Calculated properties

* cubic carbon (C) (Fd-3m), Al_C-C_i associate, lowest formation energy configuration for each q: r2SCAN meta-GGA charge-state -2 relaxation volume, Fermi level pinned to the valence band edge 21.0 Å^3, Ω_rel for q = -2 with E_F at the conduction-band minimum 19.3 Å^3, minimum dE_f/dε over defect orientations for biaxial tensile strain in the (001) plane, q = -2, E_F at the VBM -1276 meV/%, max. slope of formation energy vs. (001) biaxial tensile strain across orientational variants of the defect, q = -2, E_F = VBM -609 meV/%, rate of change of the formation energy with uniaxial-stress tensile strain along [110], q = -2, Fermi energy at the valence band edge, lowest value over orientations -703 meV/%, maximum strain derivative of the defect formation energy over orientations, uniaxial tension along [110], charge state -2, Fermi level at the VBM -247 meV/%
* zinc blende ZnS, Ti_Zn center, lowest formation energy configuration for each q: r2SCAN meta-GGA (remark: not checked against measurements) charge-state +2 relaxation volume, Fermi level pinned to the valence band edge 13.5 Å^3, Ω_rel for q = +2 with E_F at the conduction-band minimum 32.2 Å^3, sensitivity of the defect formation energy to biaxial tensile strain in the (001) plane, charge state +2, electron chemical potential at the VBM -53 meV/%, first derivative of the defect formation energy with respect to tensile strain, [110] uniaxial stress, q = +2, Fermi level pinned at the top of the valence band -27 meV/%
* 3C-gallium(III) phosphide, Rh_Ga center, lowest formation energy configuration for each q: DD-r²SCAN (remark: the spin is unsure; not checked against measurements) charge-state -1 relaxation volume, Fermi level pinned to the valence band edge -2.1 Å^3, Ω_rel for q = -1 with E_F at the conduction-band minimum 0.7 Å^3, sensitivity of the defect formation energy to biaxial tensile strain in the (001) plane, charge state -1, electron chemical potential at the VBM 14 meV/%, first derivative of the defect formation energy with respect to tensile strain, [110] uniaxial stress, q = -1, Fermi level pinned at the top of the valence band 7 meV/%
* α-aluminum oxide, La_Al-Si_Al associate, lowest formation energy configuration for each q: DD-r²SCAN (remark: not checked against measurements) charge-state +1 relaxation volume, Fermi level pinned to the valence band edge 14.7 Å^3, Ω_rel for q = +1 with E_F at the conduction-band minimum 22.8 Å^3, sensitivity of the defect formation energy to biaxial tensile strain in the (001) plane, charge state +1, electron chemical potential at the VBM -463 meV/%, first derivative of the defect formation energy with respect to tensile strain, [100] uniaxial stress, q = +1, Fermi level pinned at the top of the valence band -164 meV/%